Computed values

Q: What does DFT (r2SCAN) give for AlCo$_{4}$Fe$_{3}$(1 1 0) [Im$\bar{3}$m, cubic]?
A: The surface energy per unit area is 2.64 J/m2.

Task: estimate the DFT (r2SCAN) result for the (112) surface of Rb2BaAu4 [I-42d].
Answer: surface energy per unit area 0.31 J/m2

Task: estimate the r2SCAN+U+rVV10 result for the (3 1 0) surface of CuSiO$_{3}$ (copper(II) metasilicate) [P4/mbm, tetragonal] (remark: perhaps lowered by a distortion).
Answer: surface energy per unit area 0.23 J/m2

Q: What does DFT (r2SCAN) give for BiPtBa(10$\bar{1}$2) [P$\bar{6}$m2, hexagonal]?
A: The surface energy per unit area is 0.66 J/m2.

Q: What does DFT (r2SCAN) give for the (010) surface of Rb2PbTe2 [Ibam]?
A: The surface energy per unit area is 0.14 J/m2.

Task: estimate the DFT (r2SCAN) result for the (2 1 1) surface of Ba$_{2}$AlNbO$_{6}$ (barium aluminum niobate) [Fm$\bar{3}$m, cubic].
Answer: surface energy per unit area 1.19 J/m2

Q: What does r2SCAN+rVV10 give for YTbSb$_{2}$(01$\bar{1}$2) [P$\bar{3}$m1, trigonal]?
A: The surface energy per unit area is 1.11 J/m2.

Task: estimate the DFT (r2SCAN) result for the (3 1 1) surface of Ta$_{2}$O$_{5}$ (tantalum(V) oxide) [C2/m, monoclinic].
Answer: surface energy per unit area 0.82 J/m2

Q: What does DFT (r2SCAN) give for Bi$_{8}$Pb$_{4}$TlNi$_{4}$(1 0 1) [Pm, monoclinic] (no spin)?
A: The surface energy per unit area is 0.12 J/m2.

Q: What does r2SCAN+rVV10 give for scheelite-type calcium molybdenum oxide(0 0 1)?
A: The surface energy per unit area is 0.72 J/m2.

Task: estimate the DFT (r2SCAN) result for PbBaS$_{4}$(1 0 3) [I4, tetragonal].
Answer: surface energy per unit area 0.46 J/m2

Q: What does DFT (r2SCAN) give for Be$_{2}$CuPt(1 1 0) [P4/mmm, tetragonal]?
A: The surface energy per unit area is 1.89 J/m2.